Simulation summary

According to LAK on r²SCAN geometries, an O atom (bonded to 1 In, 1 Ga and 1 Zn at 1.88 to 2.13 Å) in amorphous InGaZnO4 (cooled at 270 K/ps) (defect-free, quenched sample 8) (remark: such values missed their lab check; a learned potential made the glass) has a nuclear quadrupole coupling constant C_Q of ¹⁷O of 4.20 MHz.